First-principles data

We ran LDA on (Y, Ta) co-doped anatase TiO₂ (1 Y_Ti + 1 Ta_Ti in 16 f.u.) (lowest in energy of the arrangements tried, cell shape and volume relaxed, space group P1, parent anatase cell axes with a ≤ b) (remark: not checked against measurements; includes local shifts around the defects) and found that its average polar shift of Ti in the a direction is 0.000 Å, its average polar displacement of Ti along b is 0.014 Å and its mean Ti polar displacement ⟨uc⟩ is 0.002 Å.
We ran PBEsol on Mo on B's site in BN in F-43m (charge +1, 2 unpaired electrons) (remark: from a small supercell, whose images affect the defect strongly) and found that its Mo self-force constant (same in all directions) is 35.3 eV/Å².
When gaseous InCl2(NH2) (name: amidodichloroindium) is calculated with binary-encounter-Bethe (BEB) theory on Hartree-Fock orbitals with an ωB97M-V threshold (remark: not checked against measurements), the total electron-impact ionization cross section at the peak is 12.1 Å² and the incident electron energy at maximum ionization cross section is 76 eV.
We ran RPBE//rev-vdW-DF2 on breakdown of W(C₂H₅)F₄ already adsorbed on tungsten (110) into WF₄* and C₂H₅* (remark: this method puts whole depositions too far uphill) and found that its reaction energy with each species adsorbed separately is -0.69 eV.
We ran r2SCAN with half a core hole on an O atom (neighbours Ga at 1.85 Å (which has 4 O), Ga at 1.85 Å (4 O), In at 2.15 Å (5 O)) in amorphous mixed oxide of indium, gallium and zinc in the atomic proportions 2:2:1 (non-defective cell, melt-quench realization 4, spectrum broadened by 1 eV, photon energies calibrated using the experimental ZnO peak) (remark: not checked against measurements; a learned potential made the glass) and found that its absolute height of the 1st of 4 peaks in the oxygen K-edge absorption spectrum is 0.96 Mb, its absolute height of the 2nd of 4 peaks in the oxygen K-edge absorption spectrum is 1.02 Mb, its O K-edge absorption cross section at the 3rd of 4 peaks is 1.02 Mb and its photoabsorption cross-section σ at O K-edge peak 4 of 4 is 0.51 Mb.
We ran RPBE//rev-vdW-DF2 on the dissociation of Al(acac)(CH₃)* into Al(CH₃)* and acac* on Al/Ni-terminated NiAl(110) (acac: acetylacetonate) (remark: DFT didn't follow the whole path) and found that its ETS − EIS, with the adsorbed reactant as initial state is 1.11 eV.
We ran LDA on a periodic (110) heterostructure of alternating B1-phase MgO and BeO layers (5 and 1 cation planes in turn, stress-free, space group Pm, pseudocubic axes a ≤ b) (remark: not checked against measurements) and found that its lattice parameter a is 4.117 Å, its unit cell parameter b is 4.117 Å, its unit cell parameter c is 4.182 Å, its formula-unit volume is 17.72 Å³ and its maximum deviation of the cell angles from 90° is 1.0 degrees.
We ran r2SCAN+rVV10 on a top Al atom (originally bonded to 3 O and 3 F) carrying 3 hfac (the surface has 3 F fewer) on (0001) surface of fluorinated α-Al₂O₃, 15.3 F atoms/nm² (in-plane supercell area: 1.37 nm2) and found that its Al Bader charge is 2.62 e, its combined Bader charge of the ligands is -2.63 e, its Δz of the Al atom (positive outward) is 5.29 Å and its remaining back-bond count of the Al atom to the surface is 0.0.
We ran PBEsol on r2SCAN+rVV10 geometries on perovskite-phase YAlO₃ (space group Pnma, zero stress, pseudocubic axes with a ≤ b ≤ c) (remark: not checked against measurements) and found that its site-averaged aa component of the Y Born effective charge tensor is 3.76 e, its average Born dynamical charge of Y along b is 3.97 e, its mean Born effective charge Z*cc of Y is 3.97 e, its site-averaged aa component of the Al Born effective charge tensor is 2.93 e, its average Born dynamical charge of Al along b is 2.93 e and its mean Born effective charge Z*cc of Al is 2.93 e.
We ran PBE0-D3(BJ)/SMD//B3LYP-D4 on the aqueous cleavage of the V-O bond of VO(OH)2-OVO(OH)2 (a cluster model of V2O5) by HCl (3 further explicit waters, etchant at 1 mol/L, its parts already together, a path on which the metal first binds the new group) (remark: this method missed its lab check; includes the metal's uptake of water; the metal may hold too few waters; forms with a further bridge, which can be much lower, were left out) and found that its ΔG(separated reactants → reactant complex) at 25 °C is 8.0 kJ mol⁻¹, its ΔG_TS1 referenced to the separate reactants (V–Cl bond making and H transfer, T = 25 °C) is 54.7 kJ mol⁻¹, its free energy at 25 °C of the intermediate with the bond unbroken and a new non-aqua ligand on the metal centre, relative to the isolated reactants is 26.1 kJ mol⁻¹, its ΔG‡(TS2) with respect to the separated reactants for V–O bond scission at 25 °C is 49.1 kJ mol⁻¹ and its Gibbs free energy change from the separated reactants to the product complex at 25 °C is 17.1 kJ mol⁻¹.
We ran scalar-relativistic r2SCAN on the zinc–indium neutral-atom pair in isolation (lowest state found, referenced to the free atoms) (remark: not checked against measurements) and found that its V(r = 1.3 Å) is 42.53 eV, its V(r = 1.4 Å) is 27.64 eV, its V(r = 1.5 Å) is 18.21 eV, its V(r = 1.6 Å) is 11.92 eV, its V(r = 1.8 Å) is 4.968 eV and its V(r = 2 Å) is 1.847 eV.
We ran rev-vdW-DF2 on the reaction TaHBr₄* + H* → TaBr₄* + H₂* on Al-terminated Al₃Ta(110) (remark: this method missed its lab check) and found that its ETS − EIS, with the reactants adsorbed separately as the initial state is 1.17 eV.